First-principles data

MVS gives a neutral Mg interstitial in Mg3Hf2 (R-3m) (35-atom cell) a density of states within about 0.4 eV of the Fermi energy of 0.502 states/eV per atom.
GGA-PBEsol gives a La4YGa5(101) slab (P4/mmm) (3.6 Å film) a density of states within about 0.2 eV of the Fermi energy of 1.334 states/eV per atom.
PBEsol+DMFT predicts that a neutral selenium monovacancy (site 4 of 4) in Mo3VSe8 (P-6m2) (36-atom cell) has a maximum long-time d-shell magnetic moment in the paramagnetic phase of 0.585 Bohr magnetons and a largest unscreened (instantaneous) d-shell local moment of 1.875 Bohr magnetons.
GAM predicts that the (100) surface of CuIn2AsSe2 (I-4m2) (8.4 Å film) (remark: doubtful: it includes the strain energy of another functional's geometry) has a specific surface energy of 0.35 J/m2.
optB86b-vdW predicts that a (11-20) film of Mg2PbS3 (about 8 Å thick (on the ordered crystal's own axes), with Zn for the outermost Pb) has a calculated minimum direct energy gap of 1.416 eV.
vdW-DF-C09 gives the (100) surface of BaMgIn3 (I-4m2) (4.8 Å film) a density of states within about 0.2 eV of the Fermi energy of 0.458 states/eV per atom.
r2SCAN+SOC gives a neutral zirconium antisite on the aluminum site in ZrGa2Al (I-4m2) (36-atom cell) a density of states within about 0.4 eV of the Fermi energy of 0.319 states/eV per atom.
OFR2 gives PtPdSeS3 (Cm) (remark: doubtful: it includes the strain energy of another functional's geometry) a ΔE_mix vs. C2/m PtPdS4 and C2/m PtPdSe4 of 6.915 meV atom⁻¹.
HSE predicts that a PtNi5(110) slab (P4/mmm) (3.6 Å film) (remark: doubtful: the run may have ended in a false, metastable or unconverged electronic or spin state) has a density of states within about 0.2 eV of the Fermi energy of 0.289 states/eV per atom, a spin polarisation of the electronic states near the Fermi level of 13.94 % and a largest atomic spin magnetic moment of 1.304 Bohr magnetons.
HSE predicts that the (110) surface of Ti3TaRu4 (P4/mmm) (4.3 Å film) (remark: doubtful: it includes the strain energy of another functional's geometry) has a specific surface energy of 2.65 J/m2.
PET-OMAD-S (machine-learned potential) gives TaAu5 (Amm2) (remark: without LO-TO splitting) a maximum zone-center phonon frequency (no LO-TO splitting) of 154 1/cm.
BEEF-vdW predicts that a bismuth substitutional on sulfur in 2H-niobium(IV) sulfide (P6_3/mmc) (1 in 16) (remark: doubtful: the cells may differ in a second way, such as a distortion that only some of them made, so their differences needn't come from the stated change) has a density of states within about 0.4 eV of the Fermi energy of 0.691 states/eV per atom.